r2SCAN+SOC gives the (11$\bar{2}$0) facet of InAu$_{2}$Sb (R$\bar{3}$m) (film thickness 10.4 Å) (remark: doubtful: it includes the strain energy of another functional's geometry) a surface energy per unit area of 0.67 J/m².
DFT-r2SCAN gives the (001) surface of TaNb10 (C2/m) (14.1 Å film) a surface energy per unit area of 2.44 J/m².
SevenNet-0 (machine-learned potential) gives the (100) surface of NiBi4 (P4/nbm) (13.0 Å film) a surface energy per unit area of 0.29 J/m².
DFT (LDA) predicts that the (110) facet of LaTeO$_{4}$F (C2/m) (film thickness 11.8 Å) (remark: doubtful: it includes the strain energy of another functional's geometry) has a surface energy per unit area of 0.57 J/m².
DFT-r2SCAN gives the (100) facet of Pd$_{8}$AgZn$_{2}$ (C2/m) (film thickness 13.1 Å) a surface energy per unit area of 1.69 J/m².
PBEsol+SOC predicts that the (100) facet of U$_{2}$Ir$_{2}$In (P4/mbm) (film thickness 3.8 Å) has a surface energy per unit area of 1.91 J/m².
DFT-r2SCAN predicts that the (110) facet of Mn$_{3}$Pt$_{2}$Ni$_{5}$ (Pmmm) (film thickness 6.3 Å) has a surface energy per unit area of 1.87 J/m².
DFT-r2SCAN predicts that the (10$\bar{1}$0) facet of Sc$_{3}$Pt$_{2}$Sn$_{3}$ (P$\bar{6}$2m) (film thickness 19.3 Å) has a surface energy per unit area of 1.41 J/m².
DFT (LDA) gives the (001) facet of MgScGa (Pnma) (film thickness 4.1 Å) (remark: doubtful: it includes the strain energy of another functional's geometry) a surface energy per unit area of 1.33 J/m².
HISS predicts that the (10-10) surface of La3ZnAl3Si2 (P-62m) (6.2 Å film) (remark: doubtful: it includes the strain energy of another functional's geometry) has a surface energy per unit area of 1.06 J/m².
DFT-r2SCAN predicts that the (110) facet of TiV$_{2}$Ir (Ama2) (film thickness 5.9 Å) has a surface energy per unit area of 3.05 J/m².
DFT-HSE06 predicts that the (11$\bar{2}$0) facet of RbNiBr$_{3}$ (P6$_{3}$/mmc) (film thickness 14.5 Å) (remark: not the ground state) has a surface energy per unit area of 0.12 J/m².